1. a-Si24.9Al7Mg4.3La2.7O45.8N15.3: r2SCAN (remark: a learned potential made the glass) dielectric constant κ (static) 8.088
2. a-Ta-Bi-Al-Nb-O (cation ratio Ta:Bi:Al:Nb = 50:30:12:8): r²SCAN+rVV10 (remark: a learned potential made the glass; this method failed its lab check; its conductivities tend to be low) Allen-Feldman thermal conductivity at 600 K 0.716 W m-1 K-1
3. a-Si-La-Zr-O (cation ratio Si:La:Zr = 67:20:13): r²SCAN+rVV10 (remark: a learned potential made the glass) ρ 3.61 g/cc
4. a-Zr34.8Ba3.9O36.8N24.5: r²SCAN+rVV10 (remark: a learned potential made the glass) average Ba Born effective charge Z* 2.90 e, average N Born effective charge Z* -3.40 e, average O Born effective charge Z* -2.74 e, average Zr Born effective charge Z* 4.96 e
5. iron-cobalt-phosphorus amorphous alloy (63 at.% Fe, 26 at.% Co and 11 at.% P): r2SCAN (remark: a learned potential made the glass) harmonic heat capacity at 100 K 0.245 J g⁻¹ K⁻¹, harmonic heat capacity at 150 K 0.334 J g⁻¹ K⁻¹, harmonic heat capacity at 200 K 0.381 J g⁻¹ K⁻¹, harmonic heat capacity at 250 K 0.407 J g⁻¹ K⁻¹, harmonic heat capacity at 300 K 0.423 J g⁻¹ K⁻¹, harmonic heat capacity at 400 K 0.440 J g⁻¹ K⁻¹
6. a-ZrO2, Zn interstitial (Zn_i): HSE06 (remark: this method missed its lab check; a learned potential made the glass) standard deviation over sites of the vertical charge transition level above the VBM, charge +1 to +2 0.23 eV, standard deviation over sites of the vertical charge transition level above the VBM, charge +1 to 0 0.24 eV, standard deviation over sites of the vertical charge transition level above the VBM, charge 0 to +1 0.22 eV
7. a-Ta-Al-O (cation ratio Ta:Al = 59:41): r²SCAN+rVV10 (remark: a learned potential made the glass) ρ 6.26 g/cc
8. a-Al-Hf-Zr-Si-O (cation ratio Al:Hf:Zr:Si = 63:16:16:5): r²SCAN+rVV10 (remark: a learned potential made the glass) Cahill–Pohl κ_min at 300 K 1.2 W m-1 K-1, high-temperature limit of the Cahill-Pohl minimum thermal conductivity 1.5 W m-1 K-1, longitudinal acoustic (LA) sound velocity vLA 6.43 km/s, transverse sound velocity 3.44 km/s